DFT results

r²SCAN+rVV10 gives a surface F atom (bonded to Hf; 0.5 Å below the adsorbate-free surface's top heavy atom) beside intact adsorbed H2S on monoclinic HfO2 (-111) surface after fluorination (18.3 × 10¹⁴ F atoms/cm²) (0.76 nm⁻² coverage) (remark: the surface is metastable, as it has a lower form; a bond of the surface opens) a length of the F–Hf bond of 1.91 Å.